compound	symmetry	method	E_mix (ref. Hf2Ni2GaBi and Ti2Ni2GaBi, both I-42d) [meV per atom]
Bi2Ga2Hf3Ni4Ti	C2	HSE	7.362